First-principles data

Calculations on rocksalt CdS (Fm-3m) with r²SCAN0 yield a calculated largest eigenvalue gap in the neighborhood of the Fermi level of 2.230 eV and a calculated occupied-unoccupied gap of 2.230 eV. When CdS (phase not stated) is measured, the band gap is 2.4 eV (bulk crystal).

With DD-r²SCANH, we obtain for Ba4As2ClI (P2/m) a calculated largest eigenvalue gap in the neighborhood of the Fermi level of 2.283 eV and a calculated occupied-unoccupied gap of 2.283 eV.

Calculations on S substituting for O (6-fold site) in Ca6PtO8 (Fm-3m) (1 in 32) with HSE yield a calculated largest eigenvalue gap in the neighborhood of the Fermi level of 3.598 eV and a calculated occupied-unoccupied gap of 3.598 eV.

Calculations on the neutral V_{Cd} defect (site 3 of 4) in Mg2Cd4SeTe5 (Pmm2) (24-atom simulation cell) with r²SCAN+D3(BJ) (remark: doubtful: the moment doesn't fit the electron count, so bands are partly filled on this k-mesh) yield a calculated largest eigenvalue gap in the neighborhood of the Fermi level of 1.409 eV and a calculated occupied-unoccupied gap of 0.000 eV.

Calculations on K5AuCl4 (C2/m) with HSE yield a calculated largest eigenvalue gap in the neighborhood of the Fermi level of 3.979 eV and a calculated occupied-unoccupied gap of 3.979 eV.

With r²SCAN, we obtain for In substituting for Ga in AgGaTe2 (I-42d) (1 in 8) a calculated largest eigenvalue gap in the neighborhood of the Fermi level of 0.711 eV and a calculated occupied-unoccupied gap of 0.711 eV. In the lab, undoped AgGaTe2 (chalcopyrite, I-42d) shows a band gap of 1.35 eV.

With HSE, we obtain for ScInO3 (R3) a calculated largest eigenvalue gap in the neighborhood of the Fermi level of 4.658 eV and a calculated occupied-unoccupied gap of 4.658 eV.

With evGW0@r²SCAN, we obtain for the Se_{Ge} defect in GeS2 (P42/nmc) (1 of 8 replaced) a calculated largest eigenvalue gap in the neighborhood of the Fermi level of 2.402 eV and a calculated occupied-unoccupied gap of 2.402 eV. Measurements on undoped GeS2 (amorphous) find an optical gap of 3.15 eV.

Calculations on Sr2SnF8 (C2/m) with PBEsol0 yield a calculated largest eigenvalue gap in the neighborhood of the Fermi level of 7.566 eV and a calculated occupied-unoccupied gap of 7.566 eV.

With RS-DDH, we obtain for the neutral V_{Cl} defect in Cs2BrClF2 (I4mm) (30-atom simulation cell) (remark: doubtful) a calculated largest eigenvalue gap in the neighborhood of the Fermi level of 4.509 eV.

Calculations on InGa3PAs3 (R3m) with HSE yield a calculated largest eigenvalue gap in the neighborhood of the Fermi level of 0.876 eV and a calculated occupied-unoccupied gap of 0.876 eV.

With r²SCAN+D3(BJ), we obtain for the Cd_{Zn} defect in stannite-type CuZn2InS4 (Cd doping level: 25%) a calculated largest eigenvalue gap in the neighborhood of the Fermi level of 1.100 eV and a calculated occupied-unoccupied gap of 1.100 eV.

With DD-r²SCANH, we obtain for Li4Sr3Si2N6 (C2/m) a calculated largest eigenvalue gap in the neighborhood of the Fermi level of 3.973 eV and a calculated occupied-unoccupied gap of 3.973 eV.

Calculations on Cd4ZnS4Se (Imm2) with HSE12s yield a calculated largest eigenvalue gap in the neighborhood of the Fermi level of 2.074 eV and a calculated occupied-unoccupied gap of 2.074 eV.

With HSE, we obtain for Sr substituting for In in In2Ge2O7 (Fd-3m) (1 in 8) (remark: doubtful: the cell isn't fully relaxed) a calculated largest eigenvalue gap in the neighborhood of the Fermi level of 2.841 eV, a calculated occupied-unoccupied gap of 0.000 eV, a net spin magnetic moment per cell of 1 μ_B and a largest atomic spin magnetic moment of 0.113 μ_B. In the lab, undoped In2Ge2O7 (C2/m) shows a band gap of 4.43 eV.

Calculations on Ca substituting for Ta in Ba2LaTaO6 (R-3) (1 in 4) with PBE0 yield a calculated largest eigenvalue gap in the neighborhood of the Fermi level of 3.394 eV, a calculated occupied-unoccupied gap of 1.813 eV, a net spin magnetic moment per cell of 3 μ_B and a largest atomic spin magnetic moment of 0.454 μ_B.

Calculations on Te substituting for Zn (site 2 of 3) in alpha-Zn3P2 (P42/nmc) (1 in 24) with TASK yield a calculated largest eigenvalue gap in the neighborhood of the Fermi level of 0.705 eV and a calculated occupied-unoccupied gap of 0.705 eV. When undoped Zn3P2 (P42/nmc) is measured, the band gap is 1.5 eV (300 K, direct).

With r²SCAN+rVV10, we obtain for the P_{N} defect (site 6 of 6) in Sc2In3GaN6 (Cm) (1 of 24 replaced) a calculated largest eigenvalue gap in the neighborhood of the Fermi level of 1.140 eV and a calculated occupied-unoccupied gap of 1.140 eV.

Calculations on FrScSe2 (P63/mmc) with BEEF-vdW yield a calculated largest eigenvalue gap in the neighborhood of the Fermi level of 1.461 eV and a calculated occupied-unoccupied gap of 1.461 eV.

Calculations on LiV3O8 (P21/m) with GW (G₀W₀@PBE) yield a calculated largest eigenvalue gap in the neighborhood of the Fermi level of 3.152 eV and a calculated occupied-unoccupied gap of 3.152 eV.

Calculations on the Y_{La} defect in La2PbI2 (P-3m1) (1 of 14 replaced) with r²SCAN+D3(BJ) yield a calculated largest eigenvalue gap in the neighborhood of the Fermi level of 0.418 eV and a calculated occupied-unoccupied gap of 0.418 eV.

Calculations on As substituting for S (next to 1 Sb) in Rb2Ba3Cu2Sb2S10 (P-1) (1 in 20) with LDA (remark: doubtful) yield a calculated largest eigenvalue gap in the neighborhood of the Fermi level of 0.931 eV.

With HSE, we obtain for Ruddlesden-Popper Ba2ZrO4 (I4/mmm) a calculated largest eigenvalue gap in the neighborhood of the Fermi level of 4.621 eV and a calculated occupied-unoccupied gap of 4.621 eV.

With HISS, we obtain for the F_{O} defect (site 2 of 2) in In2CrAlO6 (R3) (F doping level: 16.7%) (remark: doubtful) a calculated largest eigenvalue gap in the neighborhood of the Fermi level of 2.434 eV.

With TASK, we obtain for the P_{Si} defect (site 2 of 5) in Ti2Si5C7 (R3m) (P doping level: 20%) (remark: doubtful: the moment doesn't fit the electron count, so bands are partly filled on this k-mesh) a calculated largest eigenvalue gap in the neighborhood of the Fermi level of 0.966 eV and a calculated occupied-unoccupied gap of 0.000 eV.

With HSE, we obtain for Ti substituting for Sb in SnSb2Te4 (R-3m) (1 in 8) a calculated largest eigenvalue gap in the neighborhood of the Fermi level of 0.558 eV, a calculated occupied-unoccupied gap of 0.558 eV, a net spin magnetic moment per cell of 1 μ_B and a largest atomic spin magnetic moment of 1.004 μ_B.

With HISS, we obtain for the Br_{Cl} defect (2-fold site) in ICl (Cm) (1 of 16 replaced) a calculated largest eigenvalue gap in the neighborhood of the Fermi level of 3.575 eV and a calculated occupied-unoccupied gap of 3.575 eV.

With HSE, we obtain for the Hg_{Cu} defect in YCuO3 (Pbcm) (1 of 8 replaced) a calculated largest eigenvalue gap in the neighborhood of the Fermi level of 1.617 eV, a calculated occupied-unoccupied gap of 1.617 eV, a net spin magnetic moment per cell of 1 μ_B and a largest atomic spin magnetic moment of 0.252 μ_B.

Calculations on post-titanite CaGe2O5 with LDA yield a calculated largest eigenvalue gap in the neighborhood of the Fermi level of 3.089 eV and a calculated occupied-unoccupied gap of 3.089 eV.

Calculations on the Be_{Mg} defect in MgB4 (Pnma) (1 of 8 replaced) with HSE yield a calculated largest eigenvalue gap in the neighborhood of the Fermi level of 0.574 eV and a calculated occupied-unoccupied gap of 0.574 eV.

Calculations on the Si_{B} defect in SrB2F8 (C2/m) (1 of 8 replaced) with r²SCAN yield a calculated largest eigenvalue gap in the neighborhood of the Fermi level of 4.985 eV and a calculated occupied-unoccupied gap of 2.472 eV.

Calculations on Zn4NiP7 (P1) (small pair separation) with HSE yield a calculated largest eigenvalue gap in the neighborhood of the Fermi level of 0.342 eV and a calculated occupied-unoccupied gap of 0.342 eV.